ωB97M-V//r2SCAN+rVV10 predicts that MoCl5 adsorbed on hydroxylated β-Ga2O3(010), with 5.8 terminal OH and 5.8 bridging OH per nm² (coverage 0.73 per nm², intact) (remark: not checked against measurements; at best metastable, as a reacted form is lower in r2SCAN+rVV10; a bond of the surface opens) has an adsorption energy, negative when adsorption is favourable of -2.44 eV.
RPBE//rev-vdW-DF2 predicts that Ru(C2H5)Cp(CO)2 adsorbed on Ru(0001) precovered with 7.5 CO per nm² (surface cell area 1.59 nm²) (remark: the same calculation in rev-vdW-DF2 missed its lab check on clean surfaces) has a surface binding energy of the adsorbate, E$_b$ (negative if bound) of 1.55 eV and a change in adsorption energy relative to the clean surface (positive = weaker binding) of 1.90 eV.
optB88-vdW//rev-vdW-DF2 gives AlH2F adsorbed on Al/Ru-terminated RuAl(110) (remark: the same calculation in rev-vdW-DF2 missed its lab check) a surface binding energy of the adsorbate, E$_b$ (negative if bound) of -3.59 eV and a formation energy with Al(s), HF(g) and H$_2$(g) as reference states of -4.27 eV.
optB88-vdW//rev-vdW-DF2 gives CH$_3$CH(CH$_3$)OH on MeCp-covered Rh(111) (MeCp coverage 1.9 nm⁻²) (surface cell area 1.57 nm²) (remark: the same calculation in rev-vdW-DF2 missed its lab check on clean surfaces) a surface binding energy of the adsorbate, E$_b$ (negative if bound) of -0.84 eV.
optB88-vdW//rev-vdW-DF2 gives Al(CH3CH(CH2)CH3)2Cl adsorbed on Al/Cu-terminated θ-CuAl2(101) (remark: the same calculation in rev-vdW-DF2 missed its lab check) a surface binding energy of the adsorbate, E$_b$ (negative if bound) of -1.66 eV and a formation energy relative to Al(s), CH$_4$(g), HCl(g) and H$_2$(g) of 2.11 eV.
RPBE//rev-vdW-DF2 gives H$_2$O$_2$ adsorbed on the Pt (111) facet (remark: the same calculation in rev-vdW-DF2 missed its lab check; some starts fell apart, so it may be short-lived) a surface binding energy of the adsorbate, E$_b$ (negative if bound) of 0.05 eV and an energy of formation from H$_2$O(g) and H$_2$(g) of 3.54 eV.
rev-vdW-DF2 gives Ni(iPr-dad)2 adsorbed on Al/Ni-terminated NiAl(110) precovered with 1.8 CH3CH(CH2)CH3 per nm² (1.64 nm² cell, iPr-dad: 1,4-diisopropyl-1,4-diazabutadiene) (remark: this method missed its lab check on clean surfaces) a surface binding energy of the adsorbate, E$_b$ (negative if bound) of -1.19 eV and a change in adsorption energy relative to the clean surface (positive = weaker binding) of -0.02 eV.
optB88-vdW//rev-vdW-DF2 predicts that MoF$_6$ on Al-precovered Mo(321) (5.4 Al/nm²) (surface cell area 1.11 nm²) (remark: the same calculation in rev-vdW-DF2 missed its lab check on clean surfaces) has a surface binding energy of the adsorbate, E$_b$ (negative if bound) of -3.54 eV.
r2SCAN+rVV10//rev-vdW-DF2 gives IrF6 adsorbed on Si-terminated IrSi(011) (axes b < a < c) precovered with 3.8 N(CH3)2 per nm² (surface cell area 1.57 nm²) (remark: the same calculation in rev-vdW-DF2 missed its lab check on clean surfaces; the layer rearranges into a higher form than its reference, and a lower one may exist) a surface binding energy of the adsorbate, E$_b$ (negative if bound) of -5.20 eV.
RPBE//rev-vdW-DF2 predicts that WCl$_5$ adsorbed on (112)-oriented, Si-terminated tetragonal WSi$_2$ after prior adsorption of 7.2 H atoms/nm² (surface cell area 1.24 nm²) (remark: the same calculation in rev-vdW-DF2 missed its lab check on clean surfaces; the layer rearranges into a higher form than its reference, and a lower one may exist) has a surface binding energy of the adsorbate, E$_b$ (negative if bound) of 0.01 eV and a change in adsorption energy relative to the clean surface (positive = weaker binding) of 1.33 eV.
r2SCAN+rVV10//rev-vdW-DF2 predicts that CH$_3$NCCH$_2$ on Al-terminated Ni$_2$Al$_3$(10$\bar{1}$1) (remark: the same calculation in rev-vdW-DF2 missed its lab check) has a surface binding energy of the adsorbate, E$_b$ (negative if bound) of -3.40 eV and an energy of formation from CH$_4$(g), NH$_3$(g) and H$_2$(g) of 2.29 eV.
RPBE-D3//r2SCAN+rVV10 predicts that OH on the fluorinated anatase TiO$_2$(001) surface (terminal F, 4.7 per nm²) (associative (non-dissociative) adsorption at 0.78 nm⁻²) (remark: not checked against measurements; the real surface's reconstruction is left out) has an adsorption energy, negative when adsorption is favourable of -0.74 eV.
ωB97M-V//r2SCAN+rVV10 gives pyridine adsorbed on diamond(111), with one H on each top C atom (associative (non-dissociative) adsorption at 1.14 nm⁻²) (remark: not checked against measurements) an adsorption energy, negative when adsorption is favourable of -0.51 eV.
rev-vdW-DF2//r2SCAN+rVV10 gives hexafluoroacetylacetone (enol) adsorbed on bare wurtzite ZnO(10-10) (associative (non-dissociative) adsorption at 0.75 nm⁻²) (remark: not checked against measurements; at best metastable, as a reacted form is lower in r2SCAN+rVV10) an adsorption energy, negative when adsorption is favourable of -1.51 eV.
rev-vdW-DF2 predicts that SiCl4 adsorbed on Si-terminated TaSi2(10-12) precovered with 6.5 I per nm² (1.53 nm² cell) (remark: this method missed its lab check on clean surfaces; the surface itself rearranges; an adsorbed state may be short-lived; the search may have missed a lower arrangement of the layer) has a surface binding energy of the adsorbate, E$_b$ (negative if bound) of -0.42 eV and a change in adsorption energy relative to the clean surface (positive = weaker binding) of 0.00 eV.
r2SCAN+rVV10//rev-vdW-DF2 gives CH$_3$OH on a C54 TiSi$_2$(131) surface terminated by both Si and Ti atoms (indexed with a < b < c) (remark: the same calculation in rev-vdW-DF2 missed its lab check) a surface binding energy of the adsorbate, E$_b$ (negative if bound) of -1.44 eV and an energy of formation from CH$_4$(g), H$_2$O(g) and H$_2$(g) of -0.16 eV.
rev-vdW-DF2 gives AlH3(N(CH3)3) adsorbed on Al/Sc-terminated Al3Sc(111) precovered with 2.5 (MeCp) per nm² (2.03 nm² cell) (remark: this method missed its lab check on clean surfaces; the surface itself rearranges; the layer rearranges into a higher form than its reference, and a lower one may exist; it may split as it lands; may include a further rebuilding of the surface) a surface binding energy of the adsorbate, E$_b$ (negative if bound) of -0.87 eV.
r2SCAN+rVV10//rev-vdW-DF2 predicts that SiH2Cl2 adsorbed on Si-terminated MnP-type RhSi(011) (axes b < a < c) precovered with 4.4 PF3 per nm² (surface cell area 1.58 nm²) (remark: the same calculation in rev-vdW-DF2 missed its lab check on clean surfaces) has a surface binding energy of the adsorbate, E$_b$ (negative if bound) of -0.35 eV.
rev-vdW-DF2 gives HCl on η2-CuAl(001) with mixed Al/Cu termination (cell axes ordered b < c < a) (remark: this method missed its lab check) a surface binding energy of the adsorbate, E$_b$ (negative if bound) of -0.33 eV.
RPBE//rev-vdW-DF2 predicts that C$_2$H$_4$(ads) on (Al,Rh)-terminated RhAl(110) with preadsorbed Al (11.9 nm⁻²) (surface cell area 1.01 nm²) (remark: the same calculation in rev-vdW-DF2 missed its lab check on clean surfaces) has a surface binding energy of the adsorbate, E$_b$ (negative if bound) of -0.38 eV and a change in adsorption energy relative to the clean surface (positive = weaker binding) of 0.07 eV.
rev-vdW-DF2 gives SiH$_2$I$_2$ adsorbed on (112)-oriented, Si-terminated tetragonal MoSi$_2$ after prior adsorption of 14.5 F atoms/nm² (surface cell area 1.24 nm²) (remark: this method missed its lab check on clean surfaces; the surface itself rearranges; an adsorbed state may be short-lived; the layer has a lower arrangement that the search missed; may include a further rebuilding of the surface) a surface binding energy of the adsorbate, E$_b$ (negative if bound) of -0.40 eV and a change in adsorption energy relative to the clean surface (positive = weaker binding) of 0.23 eV.
RPBE-D3//r2SCAN+rVV10 predicts that InMe3 adsorbed on AlN(10-10), with one F on each top Al and one H on each top N (associative (non-dissociative) adsorption at 1.08 nm⁻²) (remark: not checked against measurements) has an adsorption energy, negative when adsorption is favourable of -0.61 eV.
r2SCAN+rVV10//rev-vdW-DF2 gives SiH$_3$CH$_3$ on the Ni/Si-terminated (111) surface of NiSi at an initial CH$_2$CHCH$_2$ coverage of 1.7 nm⁻² (surface cell area 1.16 nm²) (remark: the same calculation in rev-vdW-DF2 missed its lab check on clean surfaces) a surface binding energy of the adsorbate, E$_b$ (negative if bound) of -0.38 eV and a change in adsorption energy relative to the clean surface (positive = weaker binding) of 0.03 eV.
r2SCAN+rVV10 predicts that Si$_2$Cl$_6$ adsorbed on the clean Ti(0001) surface (associative (non-dissociative) adsorption at 0.84 nm⁻²) (remark: this method missed its lab check; the slab's magnetism is unchecked; the slab's magnetism is probably much exaggerated; at best metastable, as a reacted form is lower in r2SCAN+rVV10) has an adsorption energy, negative when adsorption is favourable of -0.57 eV.
r2SCAN+rVV10 gives MoOCl4 adsorbed on bare CoSi2(111), ending in a Si-Co-Si trilayer (coverage 0.91 per nm², intact) (remark: not checked against measurements; partly dissociated, with a bond stretched by over 18%; at best metastable, as a reacted form is lower in r2SCAN+rVV10) an adsorption energy, negative when adsorption is favourable of -3.30 eV.
RPBE-D3//r2SCAN+rVV10 gives C$_2$H$_4$ on GaN(0001), top Ga atoms three-quarters OH-terminated and one-quarter H$_2$O-terminated (associative (non-dissociative) adsorption at 0.95 nm⁻²) (remark: not checked against measurements; the slab has an unscreened polarization field; the surface is metastable, as it has a lower form) an adsorption energy, negative when adsorption is favourable of -0.28 eV.
r2SCAN+rVV10//rev-vdW-DF2 gives an adsorbed Cl atom on the Si-terminated NiSi$_2$(111) surface precovered with 7.8 H atoms/nm² (surface cell area 1.15 nm²) (remark: the same calculation in rev-vdW-DF2 missed its lab check on clean surfaces) a surface binding energy of the adsorbate, E$_b$ (negative if bound) of -3.16 eV and a change in adsorption energy relative to the clean surface (positive = weaker binding) of 0.52 eV.
HSE06-D3//r2SCAN+rVV10 predicts that SiH2Cl2 adsorbed on fluorinated α-Al2O3(1-102), with 8.2 terminal F and 8.2 bridging F per nm² (coverage 0.82 per nm², intact) (remark: not checked against measurements; the surface is metastable, as it has a lower form) has an adsorption energy, negative when adsorption is favourable of -0.35 eV.
HSE06-D3//r2SCAN+rVV10 predicts that Hf(NMe2)4 adsorbed on bare β-Si3N4(10-10) (associative (non-dissociative) adsorption at 0.76 nm⁻²) (remark: not checked against measurements; at best metastable, as a reacted form is lower in r2SCAN+rVV10; a bond of the surface opens) has an adsorption energy, negative when adsorption is favourable of -5.24 eV.
RPBE//rev-vdW-DF2 gives Co(CO)3(NO) adsorbed on Al/Co-terminated CoAl(110) precovered with 17.6 Co per nm² (0.91 nm² cell) (remark: the same calculation in rev-vdW-DF2 missed its lab check on clean surfaces; may include the slab's own magnetism; it may split as it lands) a surface binding energy of the adsorbate, E$_b$ (negative if bound) of -1.31 eV.
r2SCAN+rVV10//rev-vdW-DF2 predicts that NiCp(NO) adsorbed on Ni-terminated δ-Ni2Si(100) (axes b < a < c) precovered with 15.3 Si per nm² (surface cell area 1.05 nm²) (remark: the same calculation in rev-vdW-DF2 missed its lab check on clean surfaces) has a surface binding energy of the adsorbate, E$_b$ (negative if bound) of -2.83 eV.
optB88-vdW//rev-vdW-DF2 predicts that Co(acac)3 adsorbed on Co/Si-terminated CoSi(100) precovered with 1.3 acac per nm² (1.56 nm² cell, acac: acetylacetonate) (remark: the same calculation in rev-vdW-DF2 missed its lab check on clean surfaces) has a surface binding energy of the adsorbate, E$_b$ (negative if bound) of -1.20 eV.